First-principles data

At the MACE-MPA-0 (machine-learned potential) level, Ti2NbVN4 (C2/m) (+1.6% biaxial strain in the (100) plane, other dimensions held) shows a strain energy E<sub>s</sub> of 7.887 meV atom⁻¹ and a half-trace of the in-plane stress tensor (compression negative) of 7.853 GPa.

According to GGA-PBE, In2GaAl2P5 (Cm) (-2% biaxial strain in the (001) plane) has a volume of 22.4 Å^3/atom.